DFT results

Calculations on gaseous Bi(SH)2 (name: bis(sulfanyl)bismuth) with ωB97X-D3(BJ) yield a distance from central Bi to ligand S of 2.482 Å and a ∠S–Bi–S of 95 degrees.
Calculations on gaseous BiS⁻ (triplet, anion of: bismuth monosulfide) with ωB97X-D3(BJ) yield a Bi–S interatomic distance of 2.364 Å.